r2SCAN+U predicts that RuNiBa3SbO9 (#164) has an n-type DOS effective mass of 8.2 m_0, a N_C (300 K) of 5.9e+20 cm^-3, a splitting between the lowest CB and the next like-spin CB of 0.07 eV, an effective mass of a hole (m*_h) of 5.6 m_0, a density-of-states mass m_d* for holes of 5.6 m_0 and an effective density of states in the valence band at 300 K of 3.3e+20 cm^-3.
DFT-r2SCAN predicts that BaLi2SiS4 (#121) has an n-type DOS effective mass of 0.45 m_0, a N_C (300 K) of 7.6e+18 cm^-3, an energy separation to the next conduction band of 1.46 eV, an effective mass of a hole (m*_h) of 1.1 m_0, a density-of-states mass m_d* for holes of 1.0 m_0 and an effective density of states in the valence band at 300 K of 2.5e+19 cm^-3.
DFT-r2SCAN predicts that OsMnLiO6 (#5) has an n-type DOS effective mass of 9.3 m_0, a N_C (300 K) of 7.2e+20 cm^-3, a splitting between the lowest CB and the next like-spin CB of 0.12 eV, an effective mass of a hole (m*_h) of 7.1 m_0, a density-of-states mass m_d* for holes of 8.6 m_0 and an effective density of states in the valence band at 300 K of 6.4e+20 cm^-3.
r2SCAN+rVV10 predicts that BiSrCsBr6 (#149) has an n-type DOS effective mass of 1.5 m_0, a N_C (300 K) of 4.8e+19 cm^-3, an energy separation to the next conduction band of 0.33 eV, an effective mass of a hole (m*_h) of 9.9 m_0, a density-of-states mass m_d* for holes of 8.7 m_0 and an effective density of states in the valence band at 300 K of 6.4e+20 cm^-3.
DFT-r2SCAN predicts that BiCuS2 (Pm) has an n-type DOS effective mass of 0.75 m_0, a N_C (300 K) of 1.6e+19 cm^-3, an energy separation to the next conduction band of 1.33 eV, an effective mass of a hole (m*_h) of 0.81 m_0, a density-of-states mass m_d* for holes of 1.8 m_0 and an effective density of states in the valence band at 300 K of 5.8e+19 cm^-3.
r2SCAN+U predicts that FeLaSrO4 (#107) has an n-type DOS effective mass of 11 m_0, a N_C (300 K) of 9e+20 cm^-3, a splitting between the lowest CB and the next like-spin CB of 0.00 eV, an effective mass of a hole (m*_h) of 0.89 m_0, a density-of-states mass m_d* for holes of 3.5 m_0 and an effective density of states in the valence band at 300 K of 1.6e+20 cm^-3.
r2SCAN+U gives iron(III) tantalate (#65) an n-type DOS effective mass of 7.6 m_0, a N_C (300 K) of 5.2e+20 cm^-3, a splitting between the lowest CB and the next like-spin CB of 0.17 eV, an effective mass of a hole (m*_h) of 3.0 m_0, a density-of-states mass m_d* for holes of 5.2 m_0 and an effective density of states in the valence band at 300 K of 3e+20 cm^-3.
r2SCAN+rVV10 gives RuLiCs2I6 (#164) an n-type DOS effective mass of 6.9 m_0, a N_C (300 K) of 4.6e+20 cm^-3, a splitting between the lowest CB and the next like-spin CB of 0.76 eV, an effective mass of a hole (m*_h) of 5.4 m_0, a density-of-states mass m_d* for holes of 5.9 m_0 and an effective density of states in the valence band at 300 K of 3.6e+20 cm^-3.